Simulation summary

Compound	Symmetry	Functional	Calculated band gap [eV]
CdZnSi2O6	R3	PBE0	5.61